methylated amorphous SiO2 as a model for SiOCH, with 2.8 Si–CH3 nm⁻² and 1.4 OH nm⁻², reaction O-[C3H9Si]* + AlHMe2 → O-AlHMe* + [C3H9Si]Me (AlHMe2 = hydridodimethylaluminium) at a full inhibitor layer of (dimethylamino)trimethylsilane (bound by SiMe3(NMe2) + H* → SiC3H9* + C2H7N; 0.7 per nm²), A = 1.45 nm² per cell / r2SCAN+rVV10 (remark: one patch of a glass that a learned potential made; the slab may have a lower form) / Si–C distance between the reacting atoms in the transition state: 2.54 angstrom / Al–O distance between the reacting atoms in the transition state: 1.82 angstrom / Si–O distance between the reacting atoms in the transition state: 1.97 angstrom / Al–C distance between the reacting atoms in the transition state: 2.02 angstrom